First-principles data

Calculations on CaAl₂O(BO₃)₂ (space group R32, no. 155) with r2SCAN+rVV10 yield a hole effective mass in the heaviest direction of 16.89 m_e, a splitting between the top two valence bands at the VBM of 0.32 eV, a smallest vertical gap to the next band up among states near the conduction band edge of 1.95 eV and a closest approach in energy of the top valence band to the next lower band around the VBM of 0.00 eV.

With PBEsol with the dimer method, we obtain for Al knocked out of GaAs at +2% strain an activation barrier for pair recombination of 0.418 eV.

With HSE, we obtain for AgCuHgI₄ (space group I-4, no. 82) a computed band gap of 1.99 eV.

With HSE, we obtain for ZnBeTe₂ (space group Pmc2₁, no. 26) a computed band gap of 2.44 eV.